Q: What does PBE+rVV10L+U give for a two-dimensional crystal of VCrO2Br2?
A: The largest spin moment on one atom is 3.129 μB.

Q: What does HSEsol give for Sr2ZrRuO6 [I4/m]?
A: The largest spin moment on one atom is 1.502 μB.

Task: estimate the r2SCAN result for a Lu atom occupying a Zr lattice site (8-fold site) in HfZr2TiO8 [I-4] (25% Lu).
Answer: largest spin moment on one atom 0.169 μB

Q: What does PBEsol give for a neutral La vacancy in La2O2Se [P-3m1] (30-atom cell)?
A: The largest spin moment on one atom is 0.134 μB.